Calculated properties

At the r²SCAN on HSE06 geometries level, a defect pair of B-site Al and B-site Al (AlB–AlB) in h-BN (at the measured lattice, charge +1, spin 1/2, about C2 symmetry, nucleus: B with 3 N at 1.43 to 1.45 Å, 3.7 Å from the atom with the most spin, mean of 2 alike) shows a quadrupole coupling eQVzz/h of ¹¹B of 3.78 MHz and a net spin on the atom (in its Voronoi cell) of 0.001 electrons.